Calculated properties

Sr5Ag (P4/mmm), -1% biaxial strain in the (100) plane by hybrid DFT (HSE06) -> volume 46.9 Å³ per atom